Task: estimate the LAK on r²SCAN geometries result for an H atom (neighbours Zn at 1.78 Å (which has 4 O), Zn at 1.91 Å (4 O), In at 2.09 Å (5 O), Zn at 2.15 Å (5 O); nearest O at 2.14 and 2.27 Å) with the most spin in its sphere at interstitial H (charge 0; as H on metal; nearest metals Zn at 1.8 Å, Zn at 1.9 Å, In at 2.1 Å, Zn at 2.1 Å and In at 3.2 Å) in non-crystalline In–Ga–Zn oxide with [In]:[Ga]:[Zn] = 5:1:6 (remark: a learned potential made the glass; the structure isn't a minimum in HSE06; this form is never the stable one in HSE06).
Answer: A_iso(¹H) 674 MHz, ¹H hyperfine coupling tensor principal component (smallest in magnitude) 670 MHz, ¹H A-tensor principal value (middle by absolute value) 674 MHz and largest-magnitude eigenvalue of the ¹H hyperfine matrix 677 MHz

Q: What does HSE06 on r²SCAN geometries give for an H atom (neighbours Ga at 1.61 Å (which has 3 O), Ga at 2.00 Å (5 O); nearest O at 2.53 and 2.54 Å) at an O vacancy holding one H (charge 0; as H on metal; the missing O was bonded to 3 Ga; nearest metals Ga at 1.8 Å, In at 2.0 Å, Ga at 2.7 Å, Ga at 3.3 Å and Ga at 3.4 Å) in amorphous ternary oxide containing indium and gallium in a mole ratio of 1 to 1 (remark: not checked against measurements; a learned potential made the glass; this form is never the stable one in HSE06)?
A: The A_iso(¹H) is 31.7 MHz, the ¹H hyperfine coupling tensor principal component (smallest in magnitude) is 28.6 MHz, the ¹H A-tensor principal value (middle by absolute value) is 29.3 MHz and the largest-magnitude eigenvalue of the ¹H hyperfine matrix is 37.2 MHz.

Q: What does LAK on r²SCAN geometries give for an H atom (neighbours Zn at 1.76 Å (which has 5 O); nearest O at 2.26 and 2.46 Å) with the most spin in its sphere at interstitial H (charge 0; as H on metal; nearest metals Zn at 1.8 Å, Ga at 2.6 Å, Ga at 2.7 Å, Ga at 2.9 Å and Zn at 3.1 Å) in amorphous In-Ga-Zn oxide (In:Ga:Zn = 2:3:1) (remark: a learned potential made the glass; this form is never the stable one in HSE06)?
A: The A_iso(¹H) is 1035 MHz, the ¹H hyperfine coupling tensor principal component (smallest in magnitude) is 1031 MHz, the ¹H A-tensor principal value (middle by absolute value) is 1035 MHz and the largest-magnitude eigenvalue of the ¹H hyperfine matrix is 1039 MHz.

Task: estimate the HSE06 on r²SCAN geometries result for an H atom (neighbours Ga at 1.94 Å (which has 4 O), Ga at 2.15 Å (4 O); nearest O at 2.29 and 2.37 Å; H at 0.910 Å) at an O vacancy holding two H (charge +1; as H2; the missing O was bonded to 4 Ga; nearest metals Ga at 1.9 Å, Ga at 2.2 Å, Ga at 2.3 Å, Ga at 2.3 Å and Ga at 3.3 Å) in amorphous ternary oxide containing indium and gallium in a mole ratio of 1 to 2 (remark: not checked against measurements; a learned potential made the glass; this form is never the stable one in HSE06).
Answer: A_iso(¹H) 314 MHz, ¹H hyperfine coupling tensor principal component (smallest in magnitude) 307 MHz, ¹H A-tensor principal value (middle by absolute value) 309 MHz and largest-magnitude eigenvalue of the ¹H hyperfine matrix 327 MHz

Task: estimate the LAK on r²SCAN geometries result for an H atom (neighbours Zn at 1.68 Å (which has 3 O), In at 1.98 Å (6 O); nearest O at 2.41 and 2.74 Å) at an O vacancy holding one H (charge 0; as H on metal; the missing O was bonded to 2 In, 1 Ga and 1 Zn; nearest metals In at 1.9 Å, In at 2.1 Å, Zn at 2.2 Å, Ga at 3.3 Å and Ga at 3.4 Å) in a-InGaZnO4 (remark: not checked against measurements; a learned potential made the glass; it may ionize in a larger cell; this form is never the stable one in HSE06).
Answer: A_iso(¹H) 12.5 MHz, ¹H hyperfine coupling tensor principal component (smallest in magnitude) 11.9 MHz, ¹H A-tensor principal value (middle by absolute value) 12.0 MHz and largest-magnitude eigenvalue of the ¹H hyperfine matrix 13.7 MHz

Task: estimate the LAK on r²SCAN geometries result for an H atom (neighbours Ga at 1.83 Å (which has 4 O); nearest O at 2.64 and 2.74 Å; H at 0.908 Å) at an O vacancy holding two H (charge +1; as H2; the missing O was bonded to 1 In and 2 Ga; nearest metals Ga at 2.1 Å, In at 2.5 Å, Ga at 2.6 Å, Ga at 2.9 Å and Ga at 3.4 Å) in non-crystalline In–Ga–Zn oxide with [In]:[Ga]:[Zn] = 1:4:1 (remark: not checked against measurements; a learned potential made the glass; this form is never the stable one in HSE06).
Answer: A_iso(¹H) 118 MHz, ¹H hyperfine coupling tensor principal component (smallest in magnitude) 97.0 MHz, ¹H A-tensor principal value (middle by absolute value) 98.0 MHz and largest-magnitude eigenvalue of the ¹H hyperfine matrix 160 MHz

Task: estimate the HSE06 on r²SCAN geometries result for an H atom (neighbours Zn at 1.74 Å (which has 4 O), In at 2.08 Å (5 O), In at 2.09 Å (5 O); nearest O at 2.58 and 2.72 Å) at an O vacancy holding one H (charge 0; as H on metal; the missing O was bonded to 3 In and 1 Zn; nearest metals Zn at 1.6 Å, In at 2.1 Å, In at 2.2 Å, In at 3.6 Å and In at 3.6 Å) in non-crystalline In–Ga–Zn oxide with [In]:[Ga]:[Zn] = 4:1:1 (remark: not checked against measurements; a learned potential made the glass; this form is never the stable one in HSE06).
Answer: A_iso(¹H) 6.3 MHz, ¹H hyperfine coupling tensor principal component (smallest in magnitude) 5.6 MHz, ¹H A-tensor principal value (middle by absolute value) 5.8 MHz and largest-magnitude eigenvalue of the ¹H hyperfine matrix 7.7 MHz

Task: estimate the DFT (r2SCAN) result for an H that isn't a hydroxyl's at interstitial H (charge 0; with a neutral H atom or a hole on O) in non-crystalline In–Ga–Zn oxide with [In]:[Ga]:[Zn] = 4:2:3 (remark: a learned potential made the glass; such forms are almost never the stable ones; most sites ionize in HSE06).
Answer: mean ¹H A_iso over 4 sites 845 MHz, lowest of 4 site values of the isotropic ¹H hyperfine parameter 595 MHz, ¹H isotropic hyperfine parameter (upper end of the range over 4 sites) 996 MHz and 1σ scatter of the ¹H Fermi contact coupling over 4 sites 177 MHz

Q: What does DFT (r2SCAN) give for an H atom (neighbours Zn at 1.81 Å (which has 4 O); nearest O at 2.17 and 2.25 Å) with the most spin in its sphere at interstitial H (charge 0; as H on metal; nearest metals Zn at 1.8 Å, Zn at 2.3 Å, Zn at 2.4 Å, Ga at 2.7 Å and Ga at 2.8 Å) in amorphous ternary oxide containing gallium and zinc in a mole ratio of 1 to 2 (remark: a learned potential made the glass; the structure isn't a minimum in HSE06; this form is never the stable one in HSE06)?
A: The A_iso(¹H) is 1004 MHz, the ¹H hyperfine coupling tensor principal component (smallest in magnitude) is 997 MHz, the ¹H A-tensor principal value (middle by absolute value) is 1005 MHz and the largest-magnitude eigenvalue of the ¹H hyperfine matrix is 1008 MHz.

Task: estimate the HSE06 on r²SCAN geometries result for an H atom (neighbours Ga at 1.61 Å (which has 4 O), Ga at 1.76 Å (3 O); nearest O at 2.55 and 2.56 Å) at an O vacancy holding one H (charge 0; as H on metal; the missing O was bonded to 3 Ga; nearest metals Ga at 1.7 Å, Ga at 1.8 Å, Ga at 2.1 Å, Ga at 3.4 Å and Ga at 3.4 Å) in a-Ga2O3 (remark: not checked against measurements; a learned potential made the glass; this form is never the stable one in HSE06).
Answer: A_iso(¹H) 114 MHz, ¹H hyperfine coupling tensor principal component (smallest in magnitude) 106 MHz, ¹H A-tensor principal value (middle by absolute value) 109 MHz and largest-magnitude eigenvalue of the ¹H hyperfine matrix 128 MHz

Q: What does DFT (r2SCAN) give for an H atom (neighbours Zn at 2.16 Å (which has 5 O); nearest O at 2.24 and 2.46 Å) with the most spin in its sphere at interstitial H (charge 0; as H on metal; nearest metals Zn at 2.2 Å, In at 2.5 Å, In at 2.6 Å, In at 2.9 Å and Zn at 3.0 Å) in amorphous In-Zn oxide (In:Zn = 1:2) (remark: a learned potential made the glass; the structure isn't a minimum in HSE06; this form is never the stable one in HSE06)?
A: The A_iso(¹H) is 1184 MHz, the ¹H hyperfine coupling tensor principal component (smallest in magnitude) is 1178 MHz, the ¹H A-tensor principal value (middle by absolute value) is 1185 MHz and the largest-magnitude eigenvalue of the ¹H hyperfine matrix is 1188 MHz.

Q: What does HSE06 on r²SCAN geometries give for an H atom (neighbours Zn at 1.74 Å (which has 4 O), Zn at 2.23 Å (4 O); nearest O at 2.25 and 2.30 Å) with the most spin in its sphere at interstitial H (charge 0; as H on metal; nearest metals Zn at 1.7 Å, Zn at 2.2 Å, Zn at 2.6 Å, In at 2.6 Å and Zn at 2.6 Å) in amorphous ternary oxide containing indium and zinc in a mole ratio of 1 to 5 (remark: a learned potential made the glass; this form is never the stable one in HSE06)?
A: The A_iso(¹H) is 991 MHz, the ¹H hyperfine coupling tensor principal component (smallest in magnitude) is 990 MHz, the ¹H A-tensor principal value (middle by absolute value) is 991 MHz and the largest-magnitude eigenvalue of the ¹H hyperfine matrix is 993 MHz.

Task: estimate the LAK on r²SCAN geometries result for an H atom (neighbours Zn at 1.68 Å (which has 3 O), Zn at 1.78 Å (3 O); nearest O at 2.66 and 2.71 Å; H at 1.98 Å) with the most spin in its sphere at an O vacancy holding two H (charge +1; as two H on metals; the missing O was bonded to 1 In and 3 Zn; nearest metals Zn at 1.9 Å, Zn at 2.1 Å, Zn at 2.2 Å, In at 2.4 Å and Zn at 3.0 Å) in amorphous ternary oxide containing indium and zinc in a mole ratio of 1 to 3 (remark: a learned potential made the glass; the structure isn't a minimum in HSE06; this form is never the stable one in HSE06).
Answer: A_iso(¹H) 446 MHz, ¹H hyperfine coupling tensor principal component (smallest in magnitude) 445 MHz, ¹H A-tensor principal value (middle by absolute value) 446 MHz and largest-magnitude eigenvalue of the ¹H hyperfine matrix 449 MHz

Q: What does LAK on r²SCAN geometries give for an H atom (neighbours Zn at 1.71 Å (which has 4 O), In at 2.09 Å (5 O); nearest O at 2.23 and 2.47 Å) with the most spin in its sphere at interstitial H (charge 0; as H on metal; nearest metals Zn at 1.7 Å, In at 2.1 Å, Zn at 2.4 Å, Zn at 2.9 Å and In at 3.0 Å) in amorphous ternary oxide containing indium and zinc in a mole ratio of 1 to 1 (remark: a learned potential made the glass; the structure isn't a minimum in HSE06; this form is never the stable one in HSE06)?
A: The A_iso(¹H) is 728 MHz, the ¹H hyperfine coupling tensor principal component (smallest in magnitude) is 726 MHz, the ¹H A-tensor principal value (middle by absolute value) is 727 MHz and the largest-magnitude eigenvalue of the ¹H hyperfine matrix is 731 MHz.

Q: What does HSE06 on r²SCAN geometries give for an H atom (neighbours Zn at 1.62 Å (which has 3 O), Zn at 1.89 Å (4 O); nearest O at 2.65 and 2.88 Å) at an O vacancy holding one H (charge 0; as H on metal; the missing O was bonded to 2 Ga and 2 Zn; nearest metals Zn at 1.8 Å, Zn at 2.2 Å, Ga at 2.7 Å, Ga at 3.1 Å and Ga at 3.4 Å) in non-crystalline In–Ga–Zn oxide with [In]:[Ga]:[Zn] = 1:3:6 (remark: not checked against measurements; a learned potential made the glass; this form is never the stable one in HSE06)?
A: The A_iso(¹H) is 3.2 MHz, the ¹H hyperfine coupling tensor principal component (smallest in magnitude) is 2.4 MHz, the ¹H A-tensor principal value (middle by absolute value) is 2.6 MHz and the largest-magnitude eigenvalue of the ¹H hyperfine matrix is 4.7 MHz.

Task: estimate the HSE06 on r²SCAN geometries result for an H atom (neighbours Ga at 1.64 Å (which has 3 O), Zn at 1.96 Å (3 O); nearest O at 2.82 and 2.84 Å) at an O vacancy holding one H (charge 0; as H on metal; the missing O was bonded to 2 Ga and 1 Zn; nearest metals Ga at 1.8 Å, Zn at 2.0 Å, Ga at 2.9 Å, Zn at 3.0 Å and Zn at 3.1 Å) in amorphous Ga-Zn oxide (Ga:Zn = 1:1) (remark: not checked against measurements; a learned potential made the glass; this form is never the stable one in HSE06).
Answer: A_iso(¹H) 16.5 MHz, ¹H hyperfine coupling tensor principal component (smallest in magnitude) 12.6 MHz, ¹H A-tensor principal value (middle by absolute value) 12.7 MHz and largest-magnitude eigenvalue of the ¹H hyperfine matrix 24.3 MHz

Q: What does LAK on r²SCAN geometries give for an H atom (neighbours Zn at 1.67 Å (which has 3 O), Zn at 1.78 Å (4 O); nearest O at 2.46 and 2.71 Å) at interstitial H (charge 0; as H on metal; nearest metals Zn at 1.7 Å, Zn at 1.8 Å, Zn at 3.1 Å, Zn at 3.3 Å and Ga at 3.3 Å) in amorphous Ga-Zn oxide (Ga:Zn = 1:5) (remark: a learned potential made the glass; the structure isn't a minimum in HSE06; this form is never the stable one in HSE06)?
A: The A_iso(¹H) is 274 MHz, the ¹H hyperfine coupling tensor principal component (smallest in magnitude) is 273 MHz, the ¹H A-tensor principal value (middle by absolute value) is 273 MHz and the largest-magnitude eigenvalue of the ¹H hyperfine matrix is 275 MHz.

Task: estimate the LAK on r²SCAN geometries result for an H atom (neighbours Zn at 1.70 Å (which has 4 O), Zn at 1.82 Å (4 O), In at 2.33 Å (4 O); nearest O at 2.59 and 2.76 Å) at an O vacancy holding one H (charge 0; as H on metal; the missing O was bonded to 2 In and 1 Zn; nearest metals In at 2.0 Å, In at 2.0 Å, Zn at 3.0 Å, Zn at 3.3 Å and In at 3.7 Å) in amorphous ternary oxide containing indium and zinc in a mole ratio of 2 to 1 (remark: not checked against measurements; a learned potential made the glass; it may ionize in a larger cell; this form is never the stable one in HSE06).
Answer: A_iso(¹H) 48.4 MHz, ¹H hyperfine coupling tensor principal component (smallest in magnitude) 45.6 MHz, ¹H A-tensor principal value (middle by absolute value) 46.6 MHz and largest-magnitude eigenvalue of the ¹H hyperfine matrix 53.1 MHz

Q: What does LAK on r²SCAN geometries give for an H atom (neighbours In at 1.79 Å (which has 5 O), Ga at 2.02 Å (5 O), Zn at 2.04 Å (4 O); nearest O at 2.37 and 2.41 Å) at an O vacancy holding one H (charge 0; as H on metal; the missing O was bonded to 1 In and 2 Ga; nearest metals In at 1.5 Å, Ga at 1.8 Å, Zn at 2.3 Å, Ga at 2.8 Å and Zn at 3.7 Å) in non-crystalline In–Ga–Zn oxide with [In]:[Ga]:[Zn] = 1:2:1 (remark: not checked against measurements; a learned potential made the glass; this form is never the stable one in HSE06)?
A: The A_iso(¹H) is 18.5 MHz, the ¹H hyperfine coupling tensor principal component (smallest in magnitude) is 17.5 MHz, the ¹H A-tensor principal value (middle by absolute value) is 17.8 MHz and the largest-magnitude eigenvalue of the ¹H hyperfine matrix is 20.1 MHz.

Task: estimate the DFT (r2SCAN) result for an H atom (neighbours Ga at 1.55 Å (which has 3 O), Zn at 1.98 Å (4 O); nearest O at 2.41 and 2.62 Å) at an O vacancy holding one H (charge 0; as H on metal; the missing O was bonded to 2 In, 1 Ga and 1 Zn; nearest metals In at 1.7 Å, In at 1.8 Å, Ga at 2.5 Å, Zn at 2.6 Å and Zn at 3.2 Å) in amorphous In-Ga-Zn oxide (In:Ga:Zn = 2:1:3) (remark: not checked against measurements; a learned potential made the glass; this form is never the stable one in HSE06).
Answer: A_iso(¹H) 37.1 MHz, ¹H hyperfine coupling tensor principal component (smallest in magnitude) 34.8 MHz, ¹H A-tensor principal value (middle by absolute value) 35.5 MHz and largest-magnitude eigenvalue of the ¹H hyperfine matrix 40.9 MHz

Task: estimate the LAK on r²SCAN geometries result for an H atom (neighbours Zn at 1.82 Å (which has 4 O), In at 2.11 Å (5 O), In at 2.16 Å (5 O), In at 2.38 Å (4 O); nearest O at 2.50 and 2.54 Å) at an O vacancy holding one H (charge 0; as H on metal; the missing O was bonded to 3 In and 1 Zn; nearest metals Zn at 2.1 Å, In at 2.1 Å, In at 2.2 Å, In at 2.4 Å and In at 3.4 Å) in amorphous ternary oxide containing indium and zinc in a mole ratio of 5 to 1 (remark: not checked against measurements; a learned potential made the glass; it may ionize in a larger cell; this form is never the stable one in HSE06).
Answer: A_iso(¹H) 21.7 MHz, ¹H hyperfine coupling tensor principal component (smallest in magnitude) 20.3 MHz, ¹H A-tensor principal value (middle by absolute value) 20.8 MHz and largest-magnitude eigenvalue of the ¹H hyperfine matrix 24.1 MHz

Task: estimate the LAK on r²SCAN geometries result for an H atom (nearest O at 0.994 and 2.52 Å; its O has Ga at 1.86 Å (which has 5 O), In at 2.14 Å (5 O)) at interstitial H (charge 0; as a hydroxyl; nearest metals Ga at 2.1 Å, Ga at 2.4 Å, In at 2.7 Å, Ga at 2.7 Å and Ga at 3.3 Å) in amorphous ternary oxide containing indium and gallium in a mole ratio of 1 to 5 (remark: not checked against measurements; a learned potential made the glass; this form is never the stable one in HSE06).
Answer: A_iso(¹H) -18.7 MHz, ¹H hyperfine coupling tensor principal component (smallest in magnitude) 29.0 MHz, ¹H A-tensor principal value (middle by absolute value) -39.3 MHz and largest-magnitude eigenvalue of the ¹H hyperfine matrix -45.6 MHz

Task: estimate the LAK on r²SCAN geometries result for an H that isn't a hydroxyl's at an O vacancy holding one H (charge 0; with one electron trapped on metals) in amorphous In-Ga-Zn oxide (In:Ga:Zn = 3:1:2) (remark: not checked against measurements; a learned potential made the glass; such forms are almost never the stable ones; most sites may ionize in a larger cell).
Answer: mean ¹H A_iso over 4 sites 55 MHz, lowest of 4 site values of the isotropic ¹H hyperfine parameter 21 MHz, ¹H isotropic hyperfine parameter (upper end of the range over 4 sites) 92 MHz and 1σ scatter of the ¹H Fermi contact coupling over 4 sites 29 MHz

Q: What does DFT (r2SCAN) give for an H atom (neighbours Zn at 1.72 Å (which has 4 O), In at 1.85 Å (4 O); nearest O at 2.42 and 2.56 Å) at interstitial H (charge 0; as H on metal; nearest metals Zn at 1.7 Å, In at 1.8 Å, Zn at 2.7 Å, Ga at 3.3 Å and In at 3.4 Å) in non-crystalline In–Ga–Zn oxide with [In]:[Ga]:[Zn] = 1:1:2 (remark: a learned potential made the glass; the structure isn't a minimum in HSE06; this form is never the stable one in HSE06)?
A: The A_iso(¹H) is 248 MHz, the ¹H hyperfine coupling tensor principal component (smallest in magnitude) is 245 MHz, the ¹H A-tensor principal value (middle by absolute value) is 247 MHz and the largest-magnitude eigenvalue of the ¹H hyperfine matrix is 250 MHz.

Q: What does DFT (r2SCAN) give for an H atom (neighbours Zn at 1.75 Å (which has 4 O), Zn at 1.82 Å (3 O); nearest O at 2.33 and 2.44 Å) with the most spin in its sphere at interstitial H (charge 0; as H on metal; nearest metals Zn at 1.7 Å, Zn at 1.8 Å, In at 2.9 Å, In at 3.3 Å and In at 3.5 Å) in amorphous In-Ga-Zn oxide (In:Ga:Zn = 2:1:2) (remark: a learned potential made the glass; the structure isn't a minimum in HSE06; this form is never the stable one in HSE06)?
A: The A_iso(¹H) is 749 MHz, the ¹H hyperfine coupling tensor principal component (smallest in magnitude) is 746 MHz, the ¹H A-tensor principal value (middle by absolute value) is 748 MHz and the largest-magnitude eigenvalue of the ¹H hyperfine matrix is 753 MHz.

Q: What does LAK on r²SCAN geometries give for an H atom (neighbours Zn at 2.03 Å (which has 4 O), Zn at 2.06 Å (4 O); nearest O at 2.22 and 2.51 Å) with the most spin in its sphere at interstitial H (charge 0; as H on metal; nearest metals Zn at 2.0 Å, Zn at 2.1 Å, Ga at 2.8 Å, Zn at 2.9 Å and Ga at 3.0 Å) in amorphous In-Ga-Zn oxide (In:Ga:Zn = 2:2:1) (remark: a learned potential made the glass; this form is never the stable one in HSE06)?
A: The A_iso(¹H) is 1179 MHz, the ¹H hyperfine coupling tensor principal component (smallest in magnitude) is 1175 MHz, the ¹H A-tensor principal value (middle by absolute value) is 1179 MHz and the largest-magnitude eigenvalue of the ¹H hyperfine matrix is 1182 MHz.

Task: estimate the DFT (r2SCAN) result for an H atom (neighbours Zn at 1.75 Å (which has 3 O), Ga at 1.88 Å (4 O); nearest O at 2.55 and 2.59 Å; H at 1.77 Å) with the most spin in its sphere at an O vacancy holding two H (charge +1; as two H on metals; the missing O was bonded to 2 Ga and 1 Zn; nearest metals Zn at 1.8 Å, Ga at 1.9 Å, Ga at 2.2 Å, Ga at 3.0 Å and Ga at 3.3 Å) in amorphous ternary oxide containing gallium and zinc in a mole ratio of 2 to 1 (remark: a learned potential made the glass; the structure isn't a minimum in HSE06; this form is never the stable one in HSE06).
Answer: A_iso(¹H) 690 MHz, ¹H hyperfine coupling tensor principal component (smallest in magnitude) 685 MHz, ¹H A-tensor principal value (middle by absolute value) 689 MHz and largest-magnitude eigenvalue of the ¹H hyperfine matrix 695 MHz

Task: estimate the LAK on r²SCAN geometries result for an H atom (neighbours Ga at 1.76 Å (which has 2 O), In at 2.00 Å (5 O), In at 2.35 Å (5 O); nearest O at 2.55 and 2.72 Å) at an O vacancy holding one H (charge 0; as H on metal; the missing O was bonded to 2 In and 1 Ga; nearest metals Ga at 1.9 Å, In at 2.0 Å, In at 2.3 Å, Ga at 3.3 Å and Zn at 3.4 Å) in amorphous In-Ga-Zn oxide (In:Ga:Zn = 3:2:1) (remark: not checked against measurements; a learned potential made the glass; it may ionize in a larger cell; this form is never the stable one in HSE06).
Answer: A_iso(¹H) 71.9 MHz, ¹H hyperfine coupling tensor principal component (smallest in magnitude) 66.4 MHz, ¹H A-tensor principal value (middle by absolute value) 67.1 MHz and largest-magnitude eigenvalue of the ¹H hyperfine matrix 82.1 MHz

Task: estimate the LAK on r²SCAN geometries result for an H atom (neighbours Ga at 1.56 Å (which has 3 O), Ga at 1.95 Å (3 O); nearest O at 2.52 and 2.66 Å) at an O vacancy holding one H (charge 0; as H on metal; the missing O was bonded to 2 Ga and 1 Zn; nearest metals Ga at 1.7 Å, Zn at 1.9 Å, Ga at 1.9 Å, Ga at 2.9 Å and Zn at 3.5 Å) in non-crystalline In–Ga–Zn oxide with [In]:[Ga]:[Zn] = 1:3:2 (remark: not checked against measurements; a learned potential made the glass; this form is never the stable one in HSE06).
Answer: A_iso(¹H) 99 MHz, ¹H hyperfine coupling tensor principal component (smallest in magnitude) 90.0 MHz, ¹H A-tensor principal value (middle by absolute value) 93.0 MHz and largest-magnitude eigenvalue of the ¹H hyperfine matrix 113 MHz

Q: What does LAK on r²SCAN geometries give for an H atom (neighbours Ga at 1.58 Å (which has 3 O), Ga at 1.77 Å (4 O); nearest O at 2.30 and 2.46 Å) at an O vacancy holding two H (charge +1; as unbonded H and H on metal; the missing O was bonded to 3 Ga; nearest metals Ga at 1.7 Å, Ga at 2.1 Å, Ga at 2.5 Å, Ga at 3.0 Å and Ga at 3.4 Å) in amorphous Ga-Zn oxide (Ga:Zn = 5:1) (remark: a learned potential made the glass; this form is never the stable one in HSE06)?
A: The A_iso(¹H) is 4.3 MHz, the ¹H hyperfine coupling tensor principal component (smallest in magnitude) is 2.3 MHz, the ¹H A-tensor principal value (middle by absolute value) is 2.5 MHz and the largest-magnitude eigenvalue of the ¹H hyperfine matrix is 8.0 MHz.